Simulation summary

PBEsol ΔSCF on r2SCAN+rVV10 geometries predicts that an N atom (in C12H33N4Zr; bonded to H, 2 C and Zr; donating an H bond to O) of reacted Zr(NEtMe)4 (turned into C12H33N4Zr (with H from the slab, on O)) on β-Si3N4(0001) with 6.0 OH and 6.0 NH per nm² (coverage 0.67 per nm²) (remark: its lab check passed, but had no case like this; the surface is metastable, as it has a lower form; other products may be lower) has a N 1s BE (vs. E$_{vac}$ of the adsorbate-free surface, one-point calibration to experiment) of 405.49 eV and a N 1s BE shift from the substrate signal of 2.58 eV. PBEsol ΔSCF on r2SCAN+rVV10 geometries predicts that a surface N atom (bonded to 5 Ti, and to Zr of the adsorbate; 0.1 Å above the adsorbate-free surface's top heavy atom) beside the adsorbed product of the step ZrCl4 → ZrCl3* + Cl* on pristine TiN (100) facet (coverage 0.86 per nm²) (remark: its lab check passed, but had no case like this; the product may have lower forms) has a N 1s binding energy (referenced to the Fermi level, calibrated to one measured line) of 397.81 eV and a N 1s BE shift from the substrate signal of 0.38 eV. HSE06 ΔSCF on r2SCAN+rVV10 geometries predicts that an N atom (in C12H33HfN4; bonded to 2 C and Hf; one of 3 alike) of reacted Hf(NEtMe)4 (turned into C12H33HfN4 (with H from the slab, on O)) on HfO$_{2}$ (amorphous, 6.7 surface OH per nm²) (coverage 0.42 per nm²) (remark: its lab check passed, but had no case like this; one small patch, and a learned potential made the glass; other products may be lower) has a N 1s BE (vs. E$_{vac}$ of the adsorbate-free surface, one-point calibration to experiment) of 401.58 eV. r2SCAN ΔSCF on r2SCAN+rVV10 geometries gives an N atom (in C10H24N3O3W; bonded to C and W; one of 2 alike) of the adsorbed product of the step O-W(NtBu)2(NMe2)* + O3 → O-W(NtBu)2(NMeCH2-OOOH)* (earlier: W(NtBu)2(NMe2)2 binds at O-H and loses NMe2 as HNMe2) on α-cristobalite SiO$_{2}$(101) surface with 4.9 single silanol groups per nm² (coverage 0.61 per nm²) (remark: its lab check passed, but had no case like this; the product may have lower forms) a N 1s BE (vs. E$_{vac}$ of the adsorbate-free surface, one-point calibration to experiment) of 402.87 eV. RPBE ΔSCF on r2SCAN+rVV10 geometries predicts that an N atom (bonded to 2 C and Hf; N-C 1.45 Å, N-Hf 2.04 Å) of intact adsorbed Hf(NEtMe)4 on Cu(111) (clean surface) (coverage 0.67 per nm²) (remark: its lab check passed, but had no case like this) has a N 1s binding energy (referenced to the Fermi level, calibrated to one measured line) of 397.89 eV.